Formula & Symmetry & System & Method & Remark & Result \\
\hline
amorphous InGaZnO4 with 6.9 OH per nm² & - & surface Ga atom (bonded to 4 O; 4.7 Å below the adsorbate-free surface's top heavy atom) beside the adsorbed product of the step O-Mg(C5H5)* + H2O → O-Mg(OH)* + CpH (earlier: MgCp2 binds at O-H and loses Cp as CpH), coverage 0.86 per nm² & r2SCAN ΔSCF on r2SCAN+rVV10 geometries & its lab check passed, but had no case like this; one small patch, and a learned potential made the glass; the surface is metastable, as it has a lower form; its calibration, in a metal, may not carry over; the product may have lower forms & binding energy E$_b$ of the gallium 2p3/2 level with respect to the vacuum level of the surface without adsorbates (calibrated to one measured line) 1121.50 eV \\
Al-terminated CsCl-type NiAl(100) with an ordered adlayer of one H atom per primitive surface cell & - & minimal surface repeat unit & r2SCAN & the layer's order was imposed & d(Al–H), mean over bonds between added atoms and substrate 1.58 Å \\
pristine Cu(111) & - & reaction HfCp(NMe2)3 → Hf(C5H5)(NMe2)2* + NMe2* (HfCp(NMe2)3 = (cyclopentadienyl)tris(dimethylamido)hafnium) at a full inhibitor layer of hexanethiol (bound by HexSH → C6H13S* + ½ H2; 6.1 per nm²), less one molecule per cell,, surface cell area 1.48 nm², p = 10 Pa & transition-state theory on rev-vdW-DF2//r2SCAN+rVV10 & not checked against measurements; a lower path may exist; a surface atom is drawn up, over an unknown barrier; from a constrained structure, not a true saddle; the inhibitors move aside, over an unknown barrier; with estimated vibrations & log10(k/s⁻¹) from the adsorbed state at 250 °C -65.9 \\
1H-WS$_2$ monolayer, free-standing, with two side-by-side S vacancies in the upper S plane and one Co atom & - & adsorbed from below & r2SCAN+rVV10 & - & Bader effective charge of Co, positive for electron loss 0.62 e; m$_{Hirshfeld}$(Co) 1.64 μ_B; net spin magnetization 1 μ_B; minimum Co–S separation 2.15 Å; minimum Co–W separation 2.59 Å \\
pristine CoSi$_2$(111) terminated by a complete Si–Co–Si triple layer & - & Si atom (in F3Si; bonded to 3 F, and to Co of the surface) of reacted SiF4 (split into F3Si (on Co) and F (on Si)), adsorption density 0.91 nm⁻² & RPBE ΔSCF on r2SCAN+rVV10 geometries & not checked against measurements; other products may be lower & ΔBE(Si 2p3/2) vs. Si bonded to 4 F in gas-phase SiF$_4$, after adding the work function Φ of the adsorbate-free surface -5.09 eV \\
5-layer stack of MoS2 in AbA BcB AbA BaB CbC stacking & - & stacking sequence read from the bottom up, capital letters denote anions & LDA & not checked against measurements & difference in mean electrostatic potential at the atomic sites (layer 2 minus layer 1, counted from the bottom) -66.0 mV; difference in mean electrostatic potential at the atomic sites (layer 3 minus layer 2, counted from the bottom) 78.1 mV; difference in mean electrostatic potential at the atomic sites (layer 4 minus layer 3, counted from the bottom) 1.9 mV; difference in mean electrostatic potential at the atomic sites (layer 5 minus layer 4, counted from the bottom) 68.7 mV \\
amorphous SiOCN with 11% H (modelled as Si40O40N18C10H14) & - & one HF molecule, at one cell's bottleneck, in a ring of 12 Si, 1 C, 5 N and 6 O atoms, centred 2.33 Å from the nearest atom of the undisturbed glass, closest contact H to H 1.78 Å & transition-state theory on r2SCAN+rVV10 & not checked against measurements; the glass is a bond-switching model; for the intact gas, which may also react with the glass; one of the path's saddles is unconfirmed, so the barrier may be too low; uncertain by an order of magnitude or more; a real film may be far more permeable & log10 permeability coefficient (mol m⁻¹ s⁻¹ Pa⁻¹) for that cell at 200 °C, dilute gas -11.7; log10 permeability coefficient (mol m⁻¹ s⁻¹ Pa⁻¹) for that cell at 400 °C, dilute gas -12.2 \\
monoclinic hafnium oxide & - & tantalum in an interstitial position, spin state with total moment 1 μB for defect charge +2 and 0 μB for defect charge +1 & HSE06 & such barriers missed their lab check, and real ones can be far lower & classical barrier to electron trapping by the defect in charge state +2, from configuration-coordinate curves 0.30 eV; ΔE$_b$ for e⁻ capture (Marcus), initial charge state +2 0.23 eV \\
diamond cubic Si & Fd-3m & Ga on Si's site next to Ga on Si's site, in its lowest form at each charge & r2SCAN & - & relaxation volume in charge state 0 8.0 Å3; formation energy sensitivity to equibiaxial tensile strain in the (001) plane for the defect with charge 0, ∂E$_{form}$/∂ε -61 meV/%; strain derivative of the defect formation energy for uniaxial stress along [110] (tensile strain positive), charge state 0, minimum over defect orientations -71 meV/%; strain sensitivity of the defect formation energy under [110] uniaxial tensile stress, signed maximum over orientations (q = 0) 14 meV/% \\
DB_Si (Ge2Si back-bond configuration) near the Si$_{0.75}$Ge$_{0.25}$(001)/SiO$_2$/HfO$_2$ interface (Si$_{0.75}$Ge$_{0.25}$ at the in-plane lattice constant of Si) & - & 0.6 Å into the Si0.75Ge0.25 from interface 4, the lower (001) face of Si0.75Ge0.25 against SiO2, total charge 0, reaction: Si-H + H′2 → Si-H′ + HH′ & HSE06 + transition-state theory with a kT/h prefactor & one path at one site in one model; more than one step, with one saddle converged; this method missed its lab check & base-10 logarithm of the zero-point-corrected forward rate in s⁻¹ at 125 °C -21.2; base-10 logarithm of the zero-point-corrected forward rate in s⁻¹ at 400 °C -7.1; log10 k$_r$ (s⁻¹, ZPE-corrected, T = 125 °C) -21.2; log10 k$_r$ (s⁻¹, ZPE-corrected, T = 400 °C) -7.1 \\
substitutional Cu on the Mo site in freestanding 2H-MoSe$_2$ monolayer & - & - & r2SCAN+rVV10 with spin–orbit coupling & such values missed their lab check & (+/0) defect level above the top of the valence band -0.05 eV; (+/0) defect level below the bottom of the conduction band 1.51 eV; (+1/0) charge transition level relative to the vacuum level -5.53 eV; (0/−) defect level above the top of the valence band 0.93 eV; (0/−) defect level below the bottom of the conduction band 0.53 eV; (0/-1) charge transition level relative to the vacuum level -4.55 eV \\
Ir (fcc)/CuAl (C2/m) interface in the (111)/(010) orientation & - & stacking from bottom to top, 21:2 coincidence cell, strain ≤ 1.6%, close-packed rows rotated by 3° from one crystal to the next & PBEsol & the same calculation in r2SCAN missed its lab check; an idealized interface & adhesion work of CuAl atop Ir 4.35 J/m² \\
SiN(CH$_3$)$_2$* on Si-terminated Mo$_5$Si$_3$(110) & - & - & rev-vdW-DF2 & this method missed its lab check & formation energy referenced to gas-phase CH$_4$, NH$_3$, SiH$_4$ and H$_2$ 0.49 eV \\
V_O in a-In-Ga-Zn-O (In:Ga:Zn = 2:1:3) & - & average over sites & HSE06 & a learned potential made the glass; probably too shallow; leaves out levels buried in the valence band, so may be too shallow; some of its traps are shallow in r2SCAN, and may ionise in a larger cell & occupied defect-state KS energy minus CBM energy, charge 0 -1.04 eV \\
ZrO$_2$($\bar{1}$11) (monoclinic, clean surface) & - & N atom (bonded to 2 C and Hf, and to Zr of the surface; one of 2 alike) of intact adsorbed Hf(NMe2)4, adsorption density 0.75 nm⁻² & HSE06 ΔSCF on r2SCAN+rVV10 geometries & its lab check passed, but had no case like this & binding energy E$_b$ of the nitrogen 1s level with respect to the vacuum level of the surface without adsorbates (calibrated to one measured line) 402.73 eV \\
uncharged 180° domain wall in an NbOI2-type monolayer of NbOBr2 & - & at +2% strain along the metal-oxygen chain axis with the other axis held, started within a pair of chains, two walls per 2 cells & LDA & not checked against measurements; the wall may be at a saddle, and functionals differ widely & DW energy E$_{DW}$ (negative if the striped state is preferred) 0.88 meV/Å; max. polar off-centering between DWs divided by the monodomain value 0.97 \\